r2SCAN+rVV10 run on orthorhombic TaIrS4 [Pmn2_1, No. 31] finished: elastic modulus c44 = 4.3 GPa, elastic modulus c55 = 17.7 GPa, elastic modulus c66 = 57.8 GPa
DFT-r2SCAN run on trigonal MnRhAs2 [P-3m1, No. 164] finished: elastic modulus c11 = 161 GPa, elastic modulus c12 = 84.5 GPa, elastic modulus c13 = 77.3 GPa, elastic modulus c33 = 177 GPa, elastic modulus c44 = 60.3 GPa, elastic modulus c14 = 9.2 GPa
DFT-r2SCAN run on Ti2Mo [C2/m] finished: elastic modulus c11 = 261 GPa, elastic modulus c12 = 111 GPa, elastic modulus c13 = 93.2 GPa, elastic modulus c22 = 228 GPa, elastic modulus c23 = 115 GPa, elastic modulus c33 = 229 GPa
DFT-r2SCAN run on monoclinic Si (silicon) [P2_1/m, No. 11] finished: elastic modulus c44 = 56.3 GPa, elastic modulus c55 = 53.4 GPa, elastic modulus c66 = 66.7 GPa, elastic modulus c15 = -6.0 GPa, elastic modulus c25 = 9.6 GPa, elastic modulus c35 = 0.9 GPa